First-principles data

LaCoZn6 (space group P4/mmm, No. 123)
functional: PBEsol
remark: not the ground state; doubtful
total magnetic moment per atom: 0.1 μB/atom

IrCoAl2 (space group P4/mmm, No. 123), +3% equibiaxial strain in (001), other strain components zero
functional: MS1
total magnetic moment per atom: 0.1 μB/atom

VAu3 (space group Pm-3m, No. 221), ↑↑↓↓ spin order
functional: LDA
total magnetic moment per atom: 0.0 μB/atom

NpRu2Si2 (space group I4/mmm, No. 139)
functional: LDA
total magnetic moment per atom: 0.7 μB/atom

Ti3Ru (space group Fm-3m, No. 225), under 7.5 GPa
functional: PBEsol
total magnetic moment per atom: 0.0 μB/atom

Mn3As (space group Cmcm, No. 63)
functional: r2SCAN
remark: not the ground state
total magnetic moment per atom: 2.8 μB/atom

SmOH (space group R-3m)
functional: PBEsol
total magnetic moment per atom: 1.7 μB/atom

V2CoNiSi2 (space group P-4m2, No. 115), +1% equibiaxial strain in (001), other strain components zero
functional: AM05
remark: doubtful
total magnetic moment per atom: 0.0 μB/atom